DFT results

PBEsol ΔSCF on r²SCAN+rVV10 geometries predicts that an N atom (in NH2; bonded to 2 H, and to O of the surface; accepting an H bond from O) of reacted NH (turned into NH2 (with H from the slab, on O)) on a-SiO₂ functionalized with OH at 4.1 groups/nm² (0.69 nm⁻² coverage) (remark: not checked against measurements; one small patch, and a learned potential made the glass; the surface is metastable, as it has a lower form; other products may be lower) has a N 1s chemical shift referenced to the nitrogen atom bonded to 3 H in the free NH₃ molecule of 1.49 eV.